| Formula | Symmetry | Theory | Plasma frequency [eV] | Rms Fermi velocity [×10⁵ m/s] | Resistivity times mean free path [×10⁻¹⁶ Ω m²] | Lowest plasma frequency [eV] | Highest plasma frequency [eV] | Resistivity times mean free path along best axis [×10⁻¹⁶ Ω m²] |
|---|---|---|---|---|---|---|---|---|
| Sc4Pd2AgGa | R-3m | r2SCAN | 4.46 | 4.82 | 12.5 | 4.26 | 4.55 | 12.1 |
| Pd3SnTe | Pmmn | r2SCAN+rVV10 | 4.52 | 5.93 | 16.7 | 1.97 | 5.39 | 11.8 |
| Ca6In5 | Immm | r2SCAN | 3.18 | 4.82 | 26.0 | 2.87 | 3.33 | 22.3 |
| MoFe6Al5 | Immm | r2SCAN | 2.08 | 1.95 | 24.0 | 1.87 | 2.43 | 17.3 |